rhombohedral BaGa2I6 [R3], wavelength: 400, thickness: 2000, diameter: 80, bias: 5, gap: HSE06, bands: semilocal; a photodiode's simulation (drift-diffusion, with HSE06's gap and AMSET on r²SCAN's bands) (remark: for evenly absorbed light, since the calculation absorbs none); bandwidth (BW) as a photodiode 0.13 GHz; J_sat 22.1 A/cm²
Hf3SnO8 [P-1]; r2SCAN; theoretical smallest valence-to-conduction band separation at the same k-point 4.01 eV
defect chalcopyrite CdAl2Se4; PBEsol, with the gap widened to HSE06's; electronic part of the relative permittivity after widening the bandgap to that of HSE06 5.5; static dielectric constant ε0 with a scissor correction to the HSE06 gap 8.3
orthorhombic Zr3SnO [Cmcm]; r2SCAN; formation energy -1.41 eV atom⁻¹